DFT results

r²SCAN+rVV10 run on ZrCl4 adsorbed on bare bixbyite Y2O3(111), coverage 0.52 per nm², intact finished: d_min(Cl_ads-Y_surf) = 2.87 Å, d_min(Zr_ads-O_surf) = 1.88 Å, largest-magnitude change in Zr-Cl bond length on adsorption (signed) = 0.235 Å